r2SCAN+rVV10 run on calcium lead tin sulfide (CaPbSn2S4) (P2/m) finished: number of electrons in occupied 6s states per Pb atom = 1.9, band center ε_6s − E_VBM of occupied Pb states = -8.07 eV, number of electrons in occupied 6p states per Pb atom = 1.6, number of electrons in occupied 5s states per Sn atom = 1.9, band center ε_5s − E_VBM of occupied Sn states = -6.16 eV, number of electrons in occupied 5p states per Sn atom = 1.6
r2SCAN run on K2Ga2As2O (C2/m) finished: energy spacing of the two uppermost valence bands = 0.01 eV